Computed values

Crystal  System  Theory  Result
theta-alumina  complex of silicon on the aluminum site and gallium on the aluminum site, C1-symmetric defect with net charge +1  r2SCAN  average Si–O bond length over 4 bonds to the defect Si 1.647 Å; net μ_spin 0 μ_B
bixbyite indium oxide  complex of silicon on the indium site and gallium on the indium site, C1-symmetric defect with net charge +1  RPBE at r2SCAN's lattice  average Si–O bond length over 4 bonds to the defect Si 1.707 Å